Calculations on the (110) facet of tetragonal P2 Ti1 (I4/mcm) (slab: large) with the study of adsorption in BEEF-vdW (on RPBE's structures) yield a BEEF-vdW ensemble spread in ΔE_ads(CO) of 0.15 eV.